Computed values

GaAlNP (P3m1, No. 156), uniaxial strain ε = +3% along [0001] by r2SCAN (remark: without LO-TO splitting) → highest Γ-point phonon frequency 643 cm⁻¹